HSE06 ΔSCF predicts that an O atom (bonded to 2 Ga at 1.93 to 2.00 Å, 1 Zn at 1.97 Å and 1 In at 2.36 Å; 2.4 Å from the defect's centre; 4.7 Å into the amorphous InGa3Zn2O8 from the interface) at an O vacancy (charge 0; 4.1 Å into the amorphous InGa3Zn2O8 from the interface) in a stack of a-HfO$_{2}$ on a-InGa$_{3}$Zn$_{2}$O$_{8}$ (remark: atoms' shifts narrowly missed their lab check; one small model of the interface; includes a wider rearrangement of the stack) has an oxygen 1s binding energy minus its average over the interior of the amorphous InGa$_{3}$Zn$_{2}$O$_{8}$ lacking the defect of 0.37 eV.